| Compound | Space group | Case | Method | Remark | Result |
|---|---|---|---|---|---|
| ordered Cd0.5Hg0.5Te | No. 62 | (001) slab, 18.0 Å thick layer | GGA-PBEsol | - | nearest-neighbor distance averaged over all atoms 2.768 Å; distance between the top and bottom atomic planes of the slab 15.28 Å; closest atom–atom distance 2.724 Å |
| SrMn2Sb2 | P-3m1 | Sn substituting for Sb, 1 in 12 | r²SCAN | - | substitutional energy 1.29 eV |
| NbNi3Se4 (niobium nickel selenide) | No. 215 | Pt dopant on a Ni site (Pt_Ni), site fraction 1/12 | r2SCAN+rVV10 | doubtful: the moment doesn't fit the electron count, so bands are partly filled on this k-mesh | total magnetization of the cell 11.7 μ_B; largest atomic spin magnetic moment 0.806 μ_B |
| strontium phosphide | No. 164 | (10-10) slab, 13.2 Å thick layer | WC | doubtful: it includes the strain energy of another functional's geometry | surface formation energy 1.08 J/m² |